{"formula": "MgZn4Se4Te", "sg": "Imm2", "case": "(010) surface, 4.1 Å film", "xc": "SG4", "remark": "doubtful: it includes the strain energy of another functional's geometry", "surface energy [J/m2]": 0.30}